{"formula": "Al(C2H5)2F on the Al/Ru-terminated (110) surface of RuAl", "xc": "rev-vdW-DF2", "shortest Al–Ru bond length between adsorbate and surface [Å]": 2.51, "nearest-neighbour distance from adsorbate Al to surface Al [Å]": 2.74, "shortest C–Ru bond length between adsorbate and surface [Å]": 2.28, "shortest H–Ru bond length between adsorbate and surface [Å]": 1.99, "shortest F–Al bond length between adsorbate and surface [Å]": 2.01, "longest Al–C bond in the adsorbed species [Å]": 2.36}
{"formula": "Si52N56H16 supercell representing Si-rich amorphous SiN:H with 13 at% H", "case": "reaction Si-H + H2 → Si-H + H2 of one molecule with one Si-H bond, at one 1.49 Å bond picked for a low transition state, with the attacked Si bonded to 1 H, 2 N and 1 Si, and the leaving H to 1 Si", "xc": "PBE0-D3(BJ) on r²SCAN+rVV10 geometries", "remark": "the glass is a bond-switching model", "calculated electronic gap of the cell at k = 0 before the gas molecule enters [eV]": 4.08, "calculated Γ-point electronic gap of the cell in the initial state (molecule in place, not yet reacted) [eV]": 4.08, "calculated electronic gap of the cell at k = 0 in the transition state (TS) [eV]": 4.10, "calculated Γ-point band gap of the product supercell [eV]": 4.08}
{"formula": "the reaction SiH4* → SiH3* + H* on Si-terminated tetragonal WSi2(112) precovered with 18.5 W per nm²", "case": "1.24 nm² cell", "xc": "r²SCAN+rVV10//rev-vdW-DF2", "remark": "the same calculation in rev-vdW-DF2 missed its lab check on clean surfaces' barriers; an adsorbed state may be short-lived; the surface itself rearranges; the layer rearranges into a higher form than its reference, and a lower one may exist; the layer is metastable; only an estimate, as no saddle converged", "E_a of the reverse step, with the products adsorbed apart as the reference [eV]": 1.64}
{"formula": "amorphous InGaO_x (In/Ga = 3/1)", "case": "In atom (bonded to 6 O; 2.82 Å from the defect) at interstitial H (charge +1; as a hydroxyl; nearest metals In at 2.4 Å, In at 2.4 Å, In at 2.8 Å, In at 2.9 Å and In at 2.9 Å)", "xc": "LAK on r²SCAN geometries", "remark": "such values missed their lab check, which had only other elements; a learned potential made the glass", "indium-115 quadrupolar coupling C_Q [MHz]": 251}
{"formula": "bare GaAs(110) surface", "case": "C atom (bonded to H and 2 C; one of 2 alike) of intact adsorbed MgCp2, coverage = 0.74/nm2", "xc": "r²SCAN ΔSCF on r²SCAN+rVV10 geometries", "remark": "its lab check passed, but had no case like this; partly dissociated, with a bond stretched by over 18%", "binding energy E_b of the carbon 1s level with respect to the vacuum level of the surface without adsorbates (calibrated to one measured line) [eV]": 288.80}
{"formula": "(101) surface of α-cristobalite SiO2 with 4.9 Q³ silanols/nm²", "case": "loss peak (mostly the antisymmetric C-H stretch of CH3 bonded to Si) in the infrared difference spectrum (after less before, reacting groups only, field normal to the surface, 20 cm-1 line width) of the step O-SiMe3* + AlMe3 → O-AlMe2* + SiMe4 (earlier: SiMe3(NMe2) binds at O-H and loses NMe2 as HNMe2), 1.6 nm² supercell", "xc": "r²SCAN+rVV10", "remark": "not checked against measurements; the product may have lower forms", "decrease in IR intensity per cell (single-line equivalent, matched by peak height) [km/mol]": 16}
{"formula": "F on O's site in amorphous InGaZnO4", "case": "at an O site originally bonded to In at 2.05 Å, In at 2.06 Å, In at 2.12 Å", "xc": "HSE06 (relaxed in HSE06)", "remark": "a learned potential made the glass; not checked against measurements; one site in one model", "Fermi level, counted upwards from the conduction band minimum, at which the ion takes two electrons and parts into a neutral O vacancy and a distant ion (charge +1) [eV]": 0.37}
{"formula": "interstitial H in amorphous In-Ti-O with an In/Ti atomic ratio of 5/1", "case": "sample mean", "xc": "DD-PBE0 + transition-state theory with r²SCAN prefactors", "remark": "a learned potential made the glass; the activation energy is too high, to judge by measurements on In-Ga-Zn oxides", "diffusion activation energy of the defect (charge state +1, 100–400 °C) [eV]": 1.29}
{"formula": "reaction HCHO* → HCO* + H* on Ru(0001) precovered with 1.3 COD per nm²", "case": "1.59 nm² cell, cod: 1,5-cyclooctadiene", "xc": "harmonic transition-state theory on rev-vdW-DF2", "remark": "this method missed its lab check on clean surfaces' barriers", "log10 of the forward rate constant in s⁻¹ at 200 °C": 12.0, "log10 of the forward rate constant in s⁻¹ at 300 °C": 12.3, "log10 of the forward rate constant in s⁻¹ at 400 °C": 12.4, "log10 of the reverse rate constant in s⁻¹ at 300 °C, per site at unit coverages": 7.4}
{"formula": "dissociation of aqueous [Ta(C6H4O2)2(OH)(H2O)2] into [Ta(C6H4O2)2(OH)2]⁻, H⁺ and H2O", "case": "ligand, in any protonation state: catecholate", "xc": "ωB97M-V/SMD//B3LYP-D4 with 12 explicit outer waters", "remark": "this method missed its lab check; the method's mean absolute error on like measurements is 1.6 log units", "−log K_a at 25 °C": 1.8, "standard reaction Gibbs energy at 25 °C [kJ/mol]": 10.4}
{"formula": "amorphous oxide with a metal composition of In:Ga:Zn = 1:3:6", "case": "O atom (bonded to 2 Ga and 2 Zn; 2.73 Å from the defect) at an O vacancy (charge +2; the missing O was bonded to 1 Ga and 3 Zn; nearest metals Zn at 2.3 Å, Zn at 2.5 Å, Zn at 2.6 Å, Ga at 2.8 Å and Zn at 3.2 Å)", "xc": "HSE06 on r²SCAN geometries", "remark": "such values missed their lab check; a learned potential made the glass; includes a lasting rearrangement of the glass", "¹⁷O C_Q [MHz]": 4.03}
{"formula": "amorphous oxide with a metal composition of In:Ga:Zn = 1:1:4", "case": "Zn atom (bonded to 5 O; 3.78 Å from the defect) at an O vacancy holding one H (charge -1; as H on metal; the missing O was bonded to 1 Ga and 2 Zn; nearest metals Ga at 1.6 Å, Zn at 1.7 Å, Zn at 2.3 Å, Zn at 3.1 Å and Zn at 3.2 Å)", "xc": "HSE06 on r²SCAN geometries", "remark": "such values missed their lab check; a learned potential made the glass; metals trap two of the electrons, and in HSE06 such forms are almost never as stable as charge +1", "QCC C_Q for Zn-67 [MHz]": -15.8}